Calculated properties

[PBEsol] GaTa2C MAX phase, O(C) defect, 1 out of 8: substitution energy = -0.4 eV
[optB88-vdW] TiPtTe4 (P-3m1), Bi substituting for Te (next to 3 Ti), 1 in 16: substitution energy = 1.1 eV
[r2SCAN] RbKAuP (Ama2), S substituting for P, 1 in 8: substitution energy = 0.0 eV
[r2SCAN] La4SiAs2Se (P2/m, monoclinic), Bi(Si) defect, 1 out of 4: substitution energy = -1.2 eV
[PBEsol] Sc5Te8 (C2/m, monoclinic), Se(Te) defect (site 2 of 3), 1 out of 16: substitution energy = -0.7 eV
[PBEsol] Co2Y5Si (Fmmm, orthorhombic), Zn(Co) defect (site 1 of 2), 1 out of 8: substitution energy = -0.3 eV
[r2SCAN+SOC] Ta5In (C2/m), V substituting for Ta (site 1 of 3), 1 in 20 (remark: doubtful: it includes the strain energy of another functional's geometry): substitution energy = 0.0 eV
[PBEsol] Cu4Ca2GeAs3 (C222, orthorhombic), P(As) defect (4-fold site), 1 out of 9: substitution energy = -0.1 eV
[PBEsol] Sn4Ir4In2Ba (I-42m, tetragonal), As(Sn) defect, 1 out of 12: substitution energy = 0.0 eV
[r2SCAN] In3Au4Sb (I4/mmm, tetragonal), Al(In) defect (site 1 of 2), 1 out of 12: substitution energy = 0.1 eV
[r2SCAN] InSb (P3m1, trigonal), Te(Sb) defect, 1 out of 18 (remark: doubtful): substitution energy = 0.0 eV
[PET-OMat-S (machine-learned potential)] InAgTe2 (I-42d, tetragonal), Bi(In) defect, 1 out of 10: substitution energy = 1.0 eV
[vdW-DF-C09] Ge2SSe (P3m1, trigonal), Sb(Se) defect, 1 out of 9 (remark: doubtful: it includes the strain energy of another functional's geometry): substitution energy = 1.1 eV
[PBEsol] Ni4CrZr (F-43m, cubic), Ta(Zr) defect, 1 out of 4 (remark: not the ground state): substitution energy = 0.6 eV
[r2SCAN+D3(BJ)+SOC] BiPt2Te3 (P-3m1, trigonal), Sb(Bi) defect, 1 out of 6 (remark: doubtful: it includes the strain energy of another functional's geometry): substitution energy = -0.1 eV
[mBEEF] AlIn2Sc3 (P4/mmm, tetragonal), Ge(In) defect, 1 out of 8 (remark: doubtful: it includes the strain energy of another functional's geometry): substitution energy = 0.2 eV
[r2SCAN] SnY4PTe2 (P2/m, monoclinic), I(Te) defect (site 1 of 2), 1 out of 8: substitution energy = 0.7 eV
[r2SCAN] AlGa3N4 (Pmm2, orthorhombic), C(N) defect (next to 1 Al and 3 Ga), 1 out of 16: substitution energy = 4.0 eV
[MACE-MPA-0 (machine-learned potential)] InPt4Eu (F-43m, cubic), K(Eu) defect, 1 out of 4: substitution energy = 2.8 eV
[r2SCAN+D3(BJ)] AuLa2LiO2Te2 (P-4m2, tetragonal), F(O) defect (site 2 of 2), 1 out of 8: substitution energy = 0.7 eV
[SevenNet-l3i5 (machine-learned potential)] ZrTe, Br substituting for Te in a sheet, 1 in 18: substitution energy = -0.2 eV
[LDA] Cu3N (Pm-3m), Ge substituting for N, 1 in 8 (remark: doubtful: it includes the strain energy of another functional's geometry): substitution energy = 1.7 eV
[r2SCAN] Zr3IrN (Cmcm), Hf substituting for Zr (15-fold site), 1 in 18: substitution energy = -0.1 eV
[r2SCAN] AlPt3 (Pm-3m, cubic), Li(Pt) defect, 1 out of 24: substitution energy = -0.5 eV